{"formula": "α-quartz SiO2", "sg": "P3221", "case": "F on O's site next to interstitial H, charge -1, spin 1/2, about C1 symmetry", "xc": "PBEsol on HSE06 geometries", "remark": "this charge is never the stable one", "net spin on all the F atoms [electrons]": 0.04, "net spin on all the H atoms [electrons]": 0.24, "net spin on all the O atoms [electrons]": 0.22, "net spin on all the Si atoms [electrons]": 0.50}
{"formula": "ordered Hf0.5Zr0.5O2", "sg": "Pc", "case": "complex formed by interstitial H and F substituting for O, ferroelectric orthorhombic phase with alternating (001) planes of Hf and Zr, q = +1, S = 1/2, at the O site neighboring 1 Hf and 2 Zr at 2.11 Å on average, near-C1 symmetry", "xc": "r2SCAN on HSE06 geometries", "remark": "this charge is never the stable one", "net spin on all the F atoms [electrons]": 0.01, "net spin on all the H atoms [electrons]": 0.00, "net spin on all the Hf atoms [electrons]": 0.15, "net spin on all the O atoms [electrons]": 0.29, "net spin on all the Zr atoms [electrons]": 0.55}
{"formula": "InGaZnO4", "sg": "P2/m", "case": "interstitial F, Ga and Zn ordered in rows, charge +2, spin 3/2, about Cs symmetry", "xc": "PBEsol on HSE06 geometries", "net spin on all the F atoms [electrons]": 0.04, "net spin on all the Ga atoms [electrons]": -0.03, "net spin on all the In atoms [electrons]": 0.00, "net spin on all the O atoms [electrons]": 2.79, "net spin on all the Zn atoms [electrons]": 0.20}
{"formula": "monoclinic HfO2", "sg": "P21/c", "case": "F on O's site next to interstitial H, charge -1, spin 1/2, on the O site with 3 Hf at a mean 2.08 Å, about C1 symmetry", "xc": "r2SCAN on HSE06 geometries", "remark": "this charge is never the stable one", "net spin on all the F atoms [electrons]": 0.01, "net spin on all the H atoms [electrons]": 0.00, "net spin on all the Hf atoms [electrons]": 0.64, "net spin on all the O atoms [electrons]": 0.36}
{"formula": "c-Si", "case": "complex formed by interstitial F and a substitutional Sn atom, q = 0, S = 1/2, approximate Cs symmetry", "xc": "HSE06", "remark": "this charge is never the stable one; probably depends on the cell's size", "net spin on all the F atoms [electrons]": 0.02, "net spin on all the Si atoms [electrons]": 0.81, "net spin on all the Sn atoms [electrons]": 0.17}
{"formula": "bixbyite In2O3", "case": "complex formed by interstitial F and N substituting for O, -1 charge state, S = 1/2, symmetry close to C1", "xc": "HSE06", "remark": "a lower, rearranged state exists", "net spin on all the F atoms [electrons]": 0.00, "net spin on all the In atoms [electrons]": 0.00, "net spin on all the N atoms [electrons]": 0.85, "net spin on all the O atoms [electrons]": 0.16}
{"formula": "wurtzite GaN", "case": "complex formed by a missing Ga atom and F substituting for N, charge q = +1, electron spin 1, symmetry ≈ Cs", "xc": "HSE06", "remark": "the ground state is unsure", "net spin on all the F atoms [electrons]": 0.00, "net spin on all the Ga atoms [electrons]": -0.03, "net spin on all the N atoms [electrons]": 2.02}
{"formula": "beta-Ga2O3", "case": "complex formed by N substituting for O and F substituting for O, +1 charge state, spin-1/2, at O sites with 3 and 3 Ga neighbors at average distances of 1.91 and 1.87 Å respectively, near-C1 symmetry", "xc": "r2SCAN on HSE06 geometries", "net spin on all the F atoms [electrons]": 0.00, "net spin on all the Ga atoms [electrons]": -0.02, "net spin on all the N atoms [electrons]": 0.87, "net spin on all the O atoms [electrons]": 0.15}
{"formula": "zinc-blende Si0.5Ge0.5", "sg": "F-43m", "case": "interstitial F, spin-1/2 center in the ordered alloy, 0 charge state, symmetry close to Cs", "xc": "HSE06", "remark": "this charge is never the stable one", "net spin on all the F atoms [electrons]": 0.04, "net spin on all the Ge atoms [electrons]": 0.58, "net spin on all the Si atoms [electrons]": 0.38}